We ran rev-vdW-DF2 on intermetallic Ta2VW3 (#65) and found that its density of states within about 0.2 eV of the Fermi energy is 0.736 states/eV per atom.